Simulation summary

formula	symmetry	functional	a-axis lattice constant [Å]	length of lattice vector b [Å]	c-axis lattice parameter [Å]
HfTiN	Cmmm	DFT (PBEsol)	6.957	7.470	3.120